Calculated properties

crystal	space group	case	functional	remark	result
CH adsorbed on the Ru(0001) surface	-	-	r2SCAN+rVV10//rev-vdW-DF2	the same calculation in rev-vdW-DF2 missed its lab check	formation energy w.r.t. CH4(g) + H2(g) 0.44 eV
amorphous InGaZnO4 of low density (4.75 g/cm³)	-	O atom (bonded to 1 In and 2 Zn at 1.90 to 2.08 Å), defect-free, quenched sample 3	LAK on r2SCAN geometries	such values missed their lab check; a learned potential made the glass	oxygen-17 quadrupolar coupling C_Q 3.86 MHz
clean molybdenum (110) surface	-	trimethylgallium adsorbed on a full inhibitor layer of aniline (bound by aniline → C6H6N* + ½ H2; 2.6 per nm²), less one molecule per cell,, A = 1.54 nm², P = 10 Pa	transition-state theory on rev-vdW-DF2//r2SCAN+rVV10	not checked against measurements; with estimated vibrations	log10(equilibrium coverage) of the molecularly adsorbed species at 250 °C, as a fraction of sites and with reactions neglected 0.0
amorphous HfO2 with 6.7 OH per nm²	-	dichlorobis(cyclopentadienyl)hafnium adsorbed on a full inhibitor layer of bis(dimethylamino)dimethylsilane (bound by SiMe2(NMe2)2 + H* → SiC4H12N* + C2H7N; 1.7 per nm²), 1.19 nm² cell, gas at 10 Pa	transition-state theory on optB88-vdW//r2SCAN+rVV10	not checked against measurements; one patch of a glass that a learned potential made; with estimated vibrations	log10(equilibrium coverage) of the molecularly adsorbed species at 250 °C, as a fraction of sites and with reactions neglected -6.1
amorphous oxide with a metal composition of In:Ga:Zn = 1:1:2	-	O atom (bonded to 1 In and 2 Ga; 2.73 Å from the defect) at an O vacancy holding one H (charge +1; as H on metal; the missing O was bonded to 2 Ga and 1 Zn; nearest metals Ga at 1.7 Å, Ga at 1.9 Å, Zn at 2.0 Å, In at 3.2 Å and Zn at 3.4 Å)	LAK on r2SCAN geometries	such values missed their lab check; a learned potential made the glass	oxygen-17 quadrupolar coupling C_Q 5.87 MHz
amorphous SiO2 with 4.1 OH per 100 Å² of surface	-	reaction [C11H19O2]* + Ru(tmm)(CO)3 → [C11H19O2]Ru(tmm)(CO)2* + CO (Ru(tmm)(CO)3 = tricarbonyl(trimethylenemethane)ruthenium) at a full inhibitor layer of 2,2,6,6-tetramethyl-3,5-heptanedione (enol) (bound by Hthd + OH* → C11H19O2* + H2O; 1.4 per nm²), A = 1.45 nm², P = 10 Pa	transition-state theory on r2SCAN+rVV10	not checked against measurements; an unconfirmed saddle; one patch of a glass that a learned potential made; the reference layer relaxed to a lower form; the slab has a lower form; with estimated vibrations	log₁₀ of the net reaction rate per surface site (s⁻¹) at 150 °C, side reactions ignored -25.1; log₁₀ of the net reaction rate per surface site (s⁻¹) at 250 °C, side reactions ignored -20.6; log₁₀ of the net reaction rate per surface site (s⁻¹) at 350 °C, side reactions ignored -17.6
HCOOH adsorbed on bare cubic TaN(100), distorted	-	coverage 0.65 per nm², intact	r2SCAN+rVV10	the thin slab distorts; the surface is metastable, as it has a lower form; at best metastable, as a reacted form is lower in r2SCAN+rVV10	total Bader charge summed over the adsorbate atoms, net of nuclear charge -0.38 e; adsorption-induced work function change 0.00 eV
amorphous oxide with a metal composition of In:Ga:Zn = 5:1:6	-	O atom (neighbours Ga at 1.86 Å (which has 4 O), Zn at 1.99 Å (4 O), Zn at 2.05 Å (4 O), Zn at 2.14 Å (4 O)), no defects, quench #3	r2SCAN ΔSCF	not checked against measurements; a learned potential made the glass	oxygen 1s core-level binding energy minus its mean value in the film without defects 0.93 eV
CoSi2 (cobalt disilicide)	Fm-3m	substrate-free layer, 0.61 nm thick, parallel to the (111) plane, atomic layers: 6, termination: Si on Co (both surfaces), as-cut outer layer spacing: 0.77 Å, adsorbate: Cl (ordered, top surface), coverage: 8.2 atoms/nm²	DFT-r2SCAN	this method missed its lab check on elements' work functions	electron work function W, mean of the top and bottom sides 4.98 eV
rock-salt magnesium oxide	-	N at the O position, charge -1, defect conc. 1E20 cm-3, w/o free-carrier scattering	r2SCAN + T-matrix and Boltzmann transport	this method missed its lab check on dopants that give free carriers; the defect's scattering is probably a little low	⟨τph-def⁻¹⟩ at 2 THz 0.0067 ns⁻¹; ⟨τph-def⁻¹⟩ at 3 THz 0.10 ns⁻¹; ⟨τph-def⁻¹⟩ at 4 THz 0.54 ns⁻¹; ⟨τph-def⁻¹⟩ at 6 THz 4.9 ns⁻¹; ⟨τph-def⁻¹⟩ at 8 THz 31 ns⁻¹; ⟨τph-def⁻¹⟩ at 12 THz 61 ns⁻¹
BaRh2P2	I4/mmm	r2SCAN structure	r2SCAN + Boltzmann transport with a constant relaxation time	this method missed its lab check on Hall coefficients for a constant mean free path; a component's sign depends on the scattering that is assumed	weak-field ordinary Hall coefficient at 295 K with the magnetic field along the a axis -0.332 ×10⁻¹⁰ m³/C; ordinary part of the weak-field Hall coefficient at 295 K for H//c (RH < 0 if electron-like) 0.493 ×10⁻¹⁰ m³/C; ordinary Hall effect (OHE) coefficient averaged over orientations at 295 K (weak field, negative for electrons) -0.057 ×10⁻¹⁰ m³/C
Y,Gd-codoped polar orthorhombic (Pca2_1) Hf0.5Zr0.5O2 with Y on 3.12% and Gd on 3.12% of the cation sites and compensating vacancies on 1.56% of the O sites	-	zero pressure, one Hf15Zr15YGdO63 SQS	DFT-r2SCAN	not checked against measurements	⟨ε∞⟩ 4.80